Simulation summary

When ordered Hf$_{0.4}$Zr$_{0.6}$O$_2$ (R-3m, #166) (+1% biaxial strain in the (0001) plane) is calculated with PBEsol, the lattice strain perpendicular to the (0001) planes is -1.188 %.